the reaction Ru(EtCp)2* → Ru(cyclo[C(CHCH3)CHCHCHCH])(EtCp)* + H* on Al-terminated RuAl(100) precovered with 1.9 (EtCp) per nm², 1.61 nm² cell; harmonic transition-state theory on rev-vdW-DF2 (remark: this method missed its lab check on clean surfaces' barriers; the layer has a lower arrangement that the search missed; the layer rearranges into a higher form than its reference, and a lower one may exist; the search may have missed a lower arrangement of the layer; may be too fast, as any rise to the separated fragments isn't counted); log10(kf/s⁻¹) at 200 °C: -3.9; log10(kf/s⁻¹) at 300 °C: -1.1; log10(kf/s⁻¹) at 400 °C: 0.9; decadic logarithm of the reactive sticking coefficient at 300 °C in the absence of blocking by the layer: -11.3
reaction Al(EtCp)Cl2* → AlCl2* + (EtCp)* on Al-terminated NiAl(100); harmonic transition-state theory on rev-vdW-DF2 (remark: this method missed its lab check on barriers; an adsorbate's ring lies on the surface, and has nearly left its metal); log10(kf/s⁻¹) at 200 °C: 12.3; log10(kf/s⁻¹) at 300 °C: 12.4; log10(kf/s⁻¹) at 400 °C: 12.4
reaction Hf(MeCp)2(NH2)* + H* → Hf(MeCp)(NH2)* + MeCpH* on Hf/N-terminated HfN(100), MeCpH: 1-methylcyclopentadiene; harmonic transition-state theory on rev-vdW-DF2 (remark: this method missed its lab check on barriers; the saddle is only one stage's, and another may be higher; DFT didn't follow the whole path); log10(kf/s⁻¹) at 200 °C, per site at unit coverages: 0.8; log10(kf/s⁻¹) at 300 °C, per site at unit coverages: 3.0; log10(kf/s⁻¹) at 400 °C, per site at unit coverages: 4.5; 300 °C reverse rate constant per site at unit coverages, log10(k/s⁻¹): 3.8
the reaction Ru(acac)2(CO)2* → Ru(acac)2(CO)* + CO* on Ru(10-15) precovered with 5.9 Al per nm², 1.69 nm² cell, acac: acetylacetonate; harmonic transition-state theory on RPBE//rev-vdW-DF2 (remark: may be too fast, as any rise to the separated fragments isn't counted); log10(kf/s⁻¹) at 200 °C: 3.7; log10(kf/s⁻¹) at 300 °C: 5.3; log10(kf/s⁻¹) at 400 °C: 6.5; log₁₀ of the surface reaction probability per collision from the gas phase at 300 °C: -1.6
CH3CH2OH* → CH3CHOH* + H*, Rh(111), 2.5 Me-amd nm⁻² precoverage, 1.57 nm² cell, Me-amd: N,N'-dimethylacetamidinate; harmonic transition-state theory on RPBE//rev-vdW-DF2 (remark: the reactant is unbound in this method, so this means little); log10(kf/s⁻¹) at 200 °C: 2.3; log10(kf/s⁻¹) at 300 °C: 4.1; log10(kf/s⁻¹) at 400 °C: 5.3
step CoH(PF3)4* + H* → Co(PF3)4* + H2* on Si-terminated CoSi2(111) at a pre-existing H coverage of 8.1 per nm², A = 1.49 nm²; harmonic transition-state theory on RPBE//rev-vdW-DF2 (remark: the layer has a lower arrangement that the search missed; may be too fast, as any rise to the separated fragments isn't counted; further bonds break past the saddle); log10(kf/s⁻¹) at 200 °C, per site at unit coverages: 3.1; log10(kf/s⁻¹) at 300 °C, per site at unit coverages: 4.9; log10(kf/s⁻¹) at 400 °C, per site at unit coverages: 6.3
the reaction AlH3(N(CH3)3)* → AlH3* + N(CH3)3* on Al/Sc-terminated Al3Sc(111) precovered with 5.2 I per nm², 1.16 nm² cell; harmonic transition-state theory on r²SCAN+rVV10//rev-vdW-DF2 (remark: the same calculation in rev-vdW-DF2 missed its lab check on clean surfaces' barriers; the layer rearranges into a higher form than its reference, and a lower one may exist; no saddle was found on the path; may be too fast, as any rise to the separated fragments isn't counted); log10(kf/s⁻¹) at 200 °C: 1.4; log10(kf/s⁻¹) at 300 °C: 3.8; log10(kf/s⁻¹) at 400 °C: 5.5
CH2NCH* → CHNCH* + H* on Pt(111); harmonic transition-state theory on optB88-vdW//rev-vdW-DF2 (remark: the same calculation in rev-vdW-DF2 missed its lab check on barriers); log10(kf/s⁻¹) at 200 °C: 6.0; log10(kf/s⁻¹) at 300 °C: 7.3; log10(kf/s⁻¹) at 400 °C: 8.2; 300 °C reverse rate constant per site at unit coverages, log10(k/s⁻¹): 7.3
the reaction Ta(CH3O)2(NH2)* → Ta(CH3OH)(CH3O)(NH)* on N-terminated ε-TaN(10-11); harmonic transition-state theory on rev-vdW-DF2 (remark: this method missed its lab check on barriers); log10(kf/s⁻¹) at 200 °C: -0.3; log10(kf/s⁻¹) at 300 °C: 2.0; log10(kf/s⁻¹) at 400 °C: 3.6; log10 of the reverse rate coefficient in s⁻¹ at 300 °C: 8.7
reaction Ni(iPr-dad)2* → Ni(CH3CH(CH3)NCHCHNC(CH3)CH3)(iPr-dad)* + H* on Ni/Si-terminated NiSi(111) precovered with 3.9 I per nm², 1.54 nm² cell, iPr-dad: 1,4-diisopropyl-1,4-diazabutadiene; harmonic transition-state theory on RPBE//rev-vdW-DF2 (remark: may be too fast, as any rise to the separated fragments isn't counted; the reactant is unbound in this method, so this means little); log10(kf/s⁻¹) at 200 °C: -6.1; log10(kf/s⁻¹) at 300 °C: -3.1; log10(kf/s⁻¹) at 400 °C: -1.0
surface reaction HCHO_ads → HCO_ads + H_ads on Mo(110) with 2.9 × 10¹⁴ cm⁻² of preadsorbed (CH3)3CN, A = 1.75 nm²; harmonic transition-state theory on RPBE//rev-vdW-DF2; log10(kf/s⁻¹) at 200 °C: 10.3; log10(kf/s⁻¹) at 300 °C: 10.8; log10(kf/s⁻¹) at 400 °C: 11.2; 300 °C reverse rate constant per site at unit coverages, log10(k/s⁻¹): 6.2
reaction Mo(N(CH3)2)4* + H* → Mo(N(CH3)2)3* + HN(CH3)2* on Si-terminated hexagonal MoSi2(10-11); harmonic transition-state theory on optB88-vdW//rev-vdW-DF2 (remark: the same calculation in rev-vdW-DF2 missed its lab check on barriers; only an estimate, as no saddle converged; further bonds break past the saddle); log10(kf/s⁻¹) at 200 °C, per site at unit coverages: 5.1; log10(kf/s⁻¹) at 300 °C, per site at unit coverages: 6.9; log10(kf/s⁻¹) at 400 °C, per site at unit coverages: 8.2; 300 °C reverse rate constant per site at unit coverages, log10(k/s⁻¹): -3.5
loss of one H atom from adsorbed CH2NH2 to the surface, forming CH2NH* and H*, on Al-terminated Ni2Al3(10-11); harmonic transition-state theory on optB88-vdW//rev-vdW-DF2 (remark: the same calculation in rev-vdW-DF2 missed its lab check on barriers); log10(kf/s⁻¹) at 200 °C: 4.7; log10(kf/s⁻¹) at 300 °C: 6.2; log10(kf/s⁻¹) at 400 °C: 7.2; 300 °C reverse rate constant per site at unit coverages, log10(k/s⁻¹): 1.0
the reaction MoBr3* → MoBr2* + Br* on Si-terminated Mo3Si(110) precovered with 17.7 Si per nm², 1.35 nm² cell; harmonic transition-state theory on optB88-vdW//rev-vdW-DF2 (remark: the same calculation in rev-vdW-DF2 missed its lab check on clean surfaces' barriers; the surface itself rearranges; an adsorbed state may be short-lived; the search may have missed a lower arrangement of the layer); log10(kf/s⁻¹) at 200 °C: 10.7; log10(kf/s⁻¹) at 300 °C: 11.0; log10(kf/s⁻¹) at 400 °C: 11.2
the reaction Ni(CH2CHCH2)2* → Ni(CH2CHCH2)(CH2CHCH)* + H* on Ni-terminated δ-Ni2Si(100) (axes b < a < c) precovered with 2.9 N(CH3)2 per nm², 1.05 nm² cell; harmonic transition-state theory on RPBE//rev-vdW-DF2 (remark: the layer rearranges into a higher form than its reference, and a lower one may exist; an adsorbed state may be short-lived; may be too fast, as any rise to the separated fragments isn't counted; the reactant is unbound in this method, so this means little); log10(kf/s⁻¹) at 200 °C: 4.2; log10(kf/s⁻¹) at 300 °C: 5.7; log10(kf/s⁻¹) at 400 °C: 6.7
reaction Al(acac)I* → AlI* + acac* on Al/Cu-terminated η2-CuAl(001) (axes b < c < a), acac: acetylacetonate; harmonic transition-state theory on rev-vdW-DF2 (remark: this method missed its lab check on barriers); log10(kf/s⁻¹) at 200 °C: -2.4; log10(kf/s⁻¹) at 300 °C: 0.7; log10(kf/s⁻¹) at 400 °C: 2.9; 300 °C reverse rate constant per site at unit coverages, log10(k/s⁻¹): 7.0
reaction Pt(CH3C(O)CHC(CH2)O)(acac)* → Pt(acac)* + CH3C(O)CHC(CH2)O* on Si-terminated PtSi(011) (axes b < a < c), acac: acetylacetonate; harmonic transition-state theory on RPBE//rev-vdW-DF2; log10(kf/s⁻¹) at 200 °C: 10.1; log10(kf/s⁻¹) at 300 °C: 10.7; log10(kf/s⁻¹) at 400 °C: 11.0; 300 °C reverse rate constant per site at unit coverages, log10(k/s⁻¹): 6.8
the reaction Al(CH3)2Cl* → Al(CH3)2* + Cl* on Al-terminated θ-CuAl2(001) precovered with 8.2 Cl per nm², 1.46 nm² cell; harmonic transition-state theory on r²SCAN+rVV10//rev-vdW-DF2 (remark: the same calculation in rev-vdW-DF2 missed its lab check on clean surfaces' barriers; the surface itself rearranges; the layer rearranges into a higher form than its reference, and a lower one may exist; only an estimate, as no saddle converged; may be too fast, as any rise to the separated fragments isn't counted); log10(kf/s⁻¹) at 200 °C: -5.9; log10(kf/s⁻¹) at 300 °C: -3.1; log10(kf/s⁻¹) at 400 °C: -1.1; decadic logarithm of the reactive sticking coefficient at 300 °C in the absence of blocking by the layer: -16.5
SiH* dissociation to H* and Si* on the Ir(100) surface; harmonic transition-state theory on RPBE//rev-vdW-DF2; log10(kf/s⁻¹) at 200 °C: 4.5; log10(kf/s⁻¹) at 300 °C: 6.0; log10(kf/s⁻¹) at 400 °C: 7.1; 300 °C reverse rate constant per site at unit coverages, log10(k/s⁻¹): 5.4
elementary step SiBrI* → SiI* + Br* on the Si-terminated ZrSi2(021) surface, axes c < a < b; harmonic transition-state theory on RPBE//rev-vdW-DF2; log10(kf/s⁻¹) at 200 °C: 9.1; log10(kf/s⁻¹) at 300 °C: 9.7; log10(kf/s⁻¹) at 400 °C: 10.1; 300 °C reverse rate constant per site at unit coverages, log10(k/s⁻¹): 1.7
reaction Si2H6* → 2 SiH3* on Si-terminated C54-TiSi2(111) precovered with 5.9 I per nm², A = 1.36 nm²; harmonic transition-state theory on optB88-vdW//rev-vdW-DF2 (remark: the same calculation in rev-vdW-DF2 missed its lab check on clean surfaces' barriers; the layer has a lower arrangement that the search missed; the saddle has no imaginary mode on a rigid slab; the surface itself rearranges; the layer rearranges into a higher form than its reference, and a lower one may exist); log10(kf/s⁻¹) at 200 °C: -6.0; log10(kf/s⁻¹) at 300 °C: -3.3; log10(kf/s⁻¹) at 400 °C: -1.4; decadic logarithm of the reactive sticking coefficient at 300 °C in the absence of blocking by the layer: -14.3
reaction Si2H6* → SiH3SiH2* + H* on Si-terminated MnP-type RhSi(011) (axes b < a < c) precovered with 4.4 PF3 per nm², A = 1.58 nm²; harmonic transition-state theory on rev-vdW-DF2 (remark: this method missed its lab check on clean surfaces' barriers; an adsorbed state may be short-lived); log10(kf/s⁻¹) at 200 °C: 10.3; log10(kf/s⁻¹) at 300 °C: 10.4; log10(kf/s⁻¹) at 400 °C: 10.5; 300 °C reverse rate constant per site at unit coverages, log10(k/s⁻¹): 9.4
SiHCH3* → CH3* + SiH* step on the ScSi(010) slab with Sc and Si in its terminating layer (bulk axis order c < a < b); harmonic transition-state theory on rev-vdW-DF2 (remark: this method missed its lab check on barriers); log10(kf/s⁻¹) at 200 °C: 8.1; log10(kf/s⁻¹) at 300 °C: 9.0; log10(kf/s⁻¹) at 400 °C: 9.7; 300 °C reverse rate constant per site at unit coverages, log10(k/s⁻¹): 5.3
the reaction AlCl3* → AlCl2* + Cl* on Al-terminated Al3Ta(110) precovered with 5.7 I per nm², 1.4 nm² cell; harmonic transition-state theory on RPBE//rev-vdW-DF2 (remark: may be too fast, as any rise to the separated fragments isn't counted); log10(kf/s⁻¹) at 200 °C: 2.6; log10(kf/s⁻¹) at 300 °C: 4.3; log10(kf/s⁻¹) at 400 °C: 5.5